Calculated properties

non-crystalline ZrO2, one Ar atom, guest in the most stable position of one cell, its centre 2.13 Å from the nearest atom of the empty glass, nearest guest–host pair Ar–O at 2.62 Å by PBE0-D3(BJ) on r²SCAN+rVV10 geometries (remark: not checked against measurements; a learned potential made the glass) → energy of solution from the gas phase (negative if energetically favourable) 1.25 eV
MoSi2 (moly disilicide) (I4/mmm, no. 139), isolated 1.19 nm thick (101) slab, 12-atomic-layer slab, Si-terminated on both sides, unrelaxed spacing of 0.99 Å to the subsurface Mo layer by r2SCAN meta-GGA → relaxed interlayer spacing d_1,2 (layers numbered from the top) 0.888 angstrom, relaxed interlayer spacing d_2,3 (layers numbered from the top) 0.905 angstrom, relaxed interlayer spacing d_3,4 (layers numbered from the top) 0.981 angstrom
V_O–Cl complex near the a-SiO2/a-InGaZnO4 interface, model 2, distance from interface 1 into the amorphous SiO2: 0.4 Å by r2SCAN meta-GGA (remark: one site in one model; includes a wider rearrangement of the stack; not checked against measurements) → Cl binding energy at fixed charge state q = +1 (free-atom reference, positive = bound) 4.55 eV, energy released on binding a free Cl atom, with the Fermi level at the valence-band maximum of amorphous InGaZnO4 3.70 eV, Eb(Cl) at EF = midgap of a-InGaZnO4 (vs. free Cl atom, Eb > 0 means bound) 4.43 eV, E_bind of Cl (isolated-atom reference, positive = stable against loss of the atom), EF at the amorphous InGaZnO4 CBM 3.68 eV
bare Cu(111), reaction [C4H9S]* + Ta(NMe2)5 → NMe2* + [C4H9S]Ta(NMe2)4 (Ta(NMe2)5 = pentakis(dimethylamido)tantalum) at a full inhibitor layer of butanethiol (bound by BuSH → C4H9S* + ½ H2; 6.1 per nm²), 1.48 nm² cell, gas at 10 Pa by transition-state theory on rev-vdW-DF2//r²SCAN+rVV10 (remark: not checked against measurements; a surface atom is drawn up, over an unknown barrier; an inhibitor lifts off the surface, over an unknown barrier; from a constrained structure, not a true saddle; includes a rearrangement of the surface; the top may be a constrained point on the way into the layer; with estimated vibrations) → Ea(from adsorbed state, 250 °C) in the Arrhenius rate law 2.83 eV, log10 k_fwd (k_fwd in s⁻¹, adsorbed reactant) at 250 °C -13.2, log10 of the reaction probability per surface collision at 250 °C -29.4